Computed values

Calculations on K$_2$Sr$_2$CuO$_2$F$_4$ (I4/mmm) with DFT-r2SCAN yield a density of 4.01 g/cm³, an energy above competing phases of 75 meV/atom and a cohesive energy of 4.52 eV/atom.
With DFT-r2SCAN, we obtain for A15 Zr3Sn (Pm-3n) a magnetic moment of 0.25 μB/atom.
With DFT-r2SCAN, we obtain for WBeB$_2$ (Cmcm) a magnetic moment of 0.00 μB/atom.
With DFT-r2SCAN, we obtain for BiRuF$_6$ (R$\bar{3}$) a formation energy of -2.16 eV/atom.
With DFT-HSE06, we obtain for Rb$_2$PtAs$_2$ (Cmcm) a calculated band gap of 1.26 eV.
With DFT-r2SCAN, we obtain for AgOsO$_3$ (Pnma) a volume of 11.3 Å³/atom.
With r2SCAN+D4, we obtain for IrAsTe$_2$Cl (P2$_1$) a volume of 24.3 Å³/atom.
Calculations on LaPdIn (P-62m) (element: H) with the filling of voids (a learned potential's choice of filling) yield a H atoms taken up per formula unit of 0.67.